Task: estimate the r2SCAN meta-GGA result for Si_Ti in an amorphous HfO2/amorphous SiO2 stack between TiN(001) electrodes with 1.7 excess O per nm² (in the electrode's outer plane at interface 1 (with the amorphous HfO2), at a site bonded to 5 N + 1 O, 8.6×10¹³ per cm²) (remark: one site in one model; not checked against measurements).
Answer: formation energy at the electrode's Fermi level (against Si and hcp Ti) 3.62 eV

Task: estimate the r2SCAN meta-GGA result for the Sr_Al substitution in the Mo(110)/amorphous Al2O3/Mo(110) sandwich containing 6.2 extra O per nm² (2.4 Å from the outer electrode plane, interface 1, nearest neighbours 5 O, 8.9×10¹³ per cm²) (remark: one site in one model; not checked against measurements).
Answer: formation energy at the electrode's Fermi level (against fcc Sr and fcc Al) 1.64 eV

Q: What does LAK give for the Y_Hf substitution in the TiN(001)/amorphous HfO2/TiN(001) sandwich containing 5.2 extra O per nm² (d = 2.8 Å from the electrode's outermost plane, interface 1, 1 N + 7 O coordination, 8.6×10¹³ cm^-2) (remark: one site in one model; not checked against measurements)?
A: The formation energy at the electrode's Fermi level (against hcp Y and hcp Hf) is -0.09 eV.